We ran r²SCAN+U on a neutral vacancy on the O sublattice (V_{O}) in ludwigite-type BFeNi2O5 (μ_O at the O-rich limit) and found that its formation energy is 4.48 eV. When a neutral vacancy on the vanadium sublattice (v_{V}) in Mg5O6V (C2/m, monoclinic) (μ_V at the V-rich limit) is calculated with r²SCAN+U, the formation energy is 1.36 eV. When a neutral vacancy on the Pt sublattice (V_{Pt}) in PtS (P4_2/m, tetragonal) (μ_Pt at the Pt-rich limit) is calculated with DFT-r2SCAN, the formation energy is 2.28 eV. When a neutral vacancy on the O sublattice (V_{O}) in LiNdO6Ti2 (Pmc2_1, orthorhombic) (μ_O at the O-rich limit) is calculated with DFT-r2SCAN, the formation energy is 6.00 eV. When a neutral vacancy on the Pd sublattice (V_{Pd}) in Ga2LaPd2 (P4/nmm, tetragonal) (μ_Pd at the Pd-rich limit) is calculated with DFT-r2SCAN, the formation energy is 1.42 eV. We ran DFT-r2SCAN on a neutral vacancy on the S sublattice (V_{S}) in S4Sc5Si (I4/m, tetragonal) (μ_S at the S-rich limit) and found that its formation energy is 4.48 eV. When a neutral vacancy on the S sublattice (V_{S}) in CuGaHg2S4 (I-4, tetragonal) (μ_S at the S-rich limit) is calculated with DFT-r2SCAN, the formation energy is 1.88 eV. We ran DFT-r2SCAN on a neutral vacancy on the O sublattice (V_{O}) in Hf2Nd2O7 pyrochlore (μ_O at the O-rich limit) and found that its formation energy is 6.60 eV. We ran DFT-r2SCAN on a neutral vacancy on the La sublattice (V_{La}) in La3RuSr (Pm-3m, cubic) (μ_La at the La-rich limit) and found that its formation energy is 1.61 eV. When a neutral vacancy on the O sublattice (V_{O}) in CrIn3O6 (R-3, rhombohedral) (μ_O at the O-rich limit) is calculated with DFT-r2SCAN, the formation energy is 4.64 eV. When a neutral vacancy on the Cu sublattice (V_{Cu}) in AlCuHg2Se4 (I-4, tetragonal) (μ_Cu at the Cu-rich limit) is calculated with DFT-r2SCAN, the formation energy is 0.45 eV. When a neutral C vacancy in Ta4AlC3 (P63/mmc) (C-rich) is calculated with DFT-r2SCAN, the formation energy is 0.63 eV. When a neutral Br vacancy in NaSbBr4 (P2/c) (Br-rich) is calculated with r²SCAN+rVV10, the formation energy is 2.17 eV. When a neutral vacancy on the Ca sublattice (V_{Ca}) in AgCa (Cmcm, orthorhombic) (μ_Ca at the Ca-rich limit) is calculated with DFT-r2SCAN, the formation energy is 2.01 eV. We ran r²SCAN+rVV10 on a neutral vacancy on the Te sublattice (V_{Te}) in Ac2Ga2Te (R-3m, rhombohedral) (μ_Te at the Te-rich limit) and found that its formation energy is 4.49 eV. We ran DFT-r2SCAN on a neutral Ni vacancy in NiSi3P4 (I-42m) (Ni-rich) and found that its formation energy is 1.30 eV.